At the r2SCAN on HSE06 geometries level, a pair made of Sr incorporated on the Zr sublattice and Ta incorporated on the Zr sublattice (Sr$_{\mathrm{Zr}}$–Ta$_{\mathrm{Zr}}$) in monoclinic zirconium oxide (charge 0, spin 1/2, about C1 symmetry, nucleus: Zr with 7 O at 1.98 to 2.47 Å, 2.1 Å from the atom with the most spin) (remark: this charge is never the stable one) shows a C$_Q$(⁹¹Zr) of -51.8 MHz and a ∫(ρ↑ − ρ↓) dV over the atom's Voronoi cell of -0.013 electrons.

At the HSE06 level, a pair made of La incorporated on the Zr sublattice and an O vacancy (La$_{\mathrm{Zr}}$–V$_{\mathrm{O}}$) in HZO (HfZrO$_4$) (Pc) (polar orthorhombic phase, Hf and Zr in alternate (001) planes, charge 0, spin 1/2, on the O site with 1 Hf and 2 Zr at a mean 2.11 Å, about C1 symmetry, nucleus: Zr with 6 O at 2.02 to 2.24 Å, 3.58 Å from the atom with the most spin) shows a C$_Q$(⁹¹Zr) of -31.8 MHz, a η$_{EFG}$ of 0.56, a ∫(ρ↑ − ρ↓) dV over the atom's Voronoi cell of 0.192 electrons, a spin-up minus spin-down s occupation in the atom's PAW sphere of 0.015 electrons, a spin-up minus spin-down p occupation in the atom's PAW sphere of 0.006 electrons and a N$_d$↑ − N$_d$↓ in the atom's PAW sphere of 0.071 electrons.